Cu5CrF8 (space group R-3m, rhombohedral) by PBE+U -> theoretical band gap on the k-point mesh, which may exceed the true gap (0 if below 0.1 eV) 0.46 eV